Calculated properties

r2SCAN+rVV10 run on potassium yttrium telluride KYTe2 [R-3m, No. 166] finished: ΔHf = -1.67 eV per atom
DFT (r2SCAN) run on intermetallic V4Os [I4/m, No. 87] finished: ΔHf = -0.34 eV per atom
hybrid DFT (HSE06) run on SnSiO3 [P21/c, No. 14] finished: ΔHf = -2.21 eV per atom
DFT (r2SCAN) run on palladium gold rhenium nitride PdAuRe2N4 [P-3m1, No. 164] finished: ΔHf = -0.11 eV per atom